DFT results

harmonic transition-state theory on optB88-vdW//rev-vdW-DF2 run on elementary step CCCHCHCO* + * → CCHCHCC* + O* on Rh(100) (remark: the same calculation in rev-vdW-DF2 missed its lab check on barriers) finished: log10 of the forward rate constant in s⁻¹ (200 °C) = 1.2, log10 of the forward rate constant in s⁻¹ (300 °C) = 3.3, log10 of the forward rate constant in s⁻¹ (400 °C) = 4.7, log10 of the backward rate constant in s⁻¹ (300 °C, per site at unit coverages) = 5.3
harmonic transition-state theory on RPBE//rev-vdW-DF2 run on reaction acac* → CH3C(CH)O* + CH3CO* on Ir(100), acac: acetylacetonate finished: log10 of the forward rate constant in s⁻¹ (200 °C) = 9.7, log10 of the forward rate constant in s⁻¹ (300 °C) = 10.3, log10 of the forward rate constant in s⁻¹ (400 °C) = 10.8, log10 of the backward rate constant in s⁻¹ (300 °C, per site at unit coverages) = 3.4